| Formula | Symmetry | System | Theory | E_vac − EF [eV] | measured |
|---|---|---|---|---|---|
| NiSi₂(110) surface | Fm3̄m | 5.8 Å thin film | DFT-PBE | 4.97 | NiSi2 (Fm-3m): work function 5.03 eV |